First-principles data

## InSbSeTe2, sheet
PBEsol results
average nearest-neighbor distance ⟨dNN⟩: 2.882 angstrom
thickness excluding van der Waals radii: 6.887 angstrom
a-axis lattice constant: 4.179 angstrom
In-site bond length averaged over the 6 nearest neighbours: 2.977 angstrom

## Fe9CoPtPd in Pm, +1.6% uniaxial strain along [001], other dimensions held
PBEsol results
average nearest-neighbor distance ⟨dNN⟩: 2.465 angstrom
d_min(Pd–first shell): 2.472 angstrom
distance from palladium to the furthest atom in its first coordination sphere: 3.160 angstrom

## GaAlSeO6 in #113, on the lattice of GaAlTeO6
PBE results
average nearest-neighbor distance ⟨dNN⟩: 1.900 angstrom
Se-site bond length averaged over the 6 nearest neighbours: 1.878 angstrom

## ordered W0.75Mo0.25Se2 in #187, +1% biaxial strain in the (0001) plane, other dimensions held
PBE+D3(BJ) results
average nearest-neighbor distance ⟨dNN⟩: 2.541 angstrom
d_min(Se–first shell): 2.535 angstrom
distance from selenium to the furthest atom in its first coordination sphere: 2.543 angstrom

## scandium aluminum oxide Sc3AlO6 in #148, on the lattice of AlIn3O6
r2SCAN results
average nearest-neighbor distance ⟨dNN⟩: 2.037 angstrom
Sc-site bond length averaged over the 6 nearest neighbours: 2.170 angstrom

## cubic Laves phase LaNi2, -4.5% biaxial strain in the (001) plane, other dimensions held
PBE results
average nearest-neighbor distance ⟨dNN⟩: 2.638 angstrom
d_min(Ni–first shell): 2.490 angstrom
distance from nickel to the furthest atom in its first coordination sphere: 2.550 angstrom

## HfS2, sheet
PBEsol results
average nearest-neighbor distance ⟨dNN⟩: 2.527 angstrom
thickness excluding van der Waals radii: 2.889 angstrom
a-axis lattice constant: 3.591 angstrom
Hf-site bond length averaged over the 6 nearest neighbours: 2.527 angstrom

## W3MoS4Te4 in #6, +3% uniaxial strain along [010], other dimensions held
r2SCAN+D3(BJ) results
average nearest-neighbor distance ⟨dNN⟩: 2.555 angstrom
d_min(Te–first shell): 2.699 angstrom
distance from tellurium to the furthest atom in its first coordination sphere: 2.776 angstrom

## Pd3Ru3GeSi2 in #174, on the lattice of Pd3Ni3GeSi2
PBEsol results
average nearest-neighbor distance ⟨dNN⟩: 2.372 angstrom
Ru-site bond length averaged over the 4 nearest neighbours: 2.335 angstrom

## Pt-Au compound PtAu4 in #229, on the lattice of PtHg4
PBEsol results
average nearest-neighbor distance ⟨dNN⟩: 2.704 angstrom
Au-site bond length averaged over the 2 nearest neighbours: 2.704 angstrom

## molybdenum telluride MoTe2, ultrathin sheet, +1.5% biaxial strain in its plane
PBE results
average nearest-neighbor distance ⟨dNN⟩: 2.746 angstrom
thickness excluding van der Waals radii: 3.578 angstrom
d_min(Mo–first shell): 2.746 angstrom
distance from molybdenum to the furthest atom in its first coordination sphere: 2.746 angstrom

## indium aluminum arsenide In2AlAs3 in #44, on the lattice of In2GaAs3
PBEsol results
average nearest-neighbor distance ⟨dNN⟩: 2.515 angstrom
Al-site bond length averaged over the 4 nearest neighbours: 2.471 angstrom

## titanium tantalum carbide TiTaC2 in #59, +4.5% shear strain between [001] and [100]
r2SCAN results
average nearest-neighbor distance ⟨dNN⟩: 2.130 angstrom
d_min(Ta–first shell): 2.148 angstrom
distance from tantalum to the furthest atom in its first coordination sphere: 2.266 angstrom

## GeSiCSn in #156, +2.4% biaxial strain in the (0001) plane, other dimensions held
PBE results
average nearest-neighbor distance ⟨dNN⟩: 2.221 angstrom
d_min(C–first shell): 1.905 angstrom
distance from carbon to the furthest atom in its first coordination sphere: 2.329 angstrom

## cadmium arsenide CdAs in #61, +1.6% biaxial strain in the (001) plane, other dimensions held
PBEsol results
average nearest-neighbor distance ⟨dNN⟩: 2.564 angstrom
d_min(Cd–first shell): 2.661 angstrom
distance from cadmium to the furthest atom in its first coordination sphere: 3.070 angstrom

## lead magnesium sulfide PbMg3S4 in #160, on the lattice of PbCd3S4
PBEsol results
average nearest-neighbor distance ⟨dNN⟩: 2.550 angstrom
Mg-site bond length averaged over the 4 nearest neighbours: 2.519 angstrom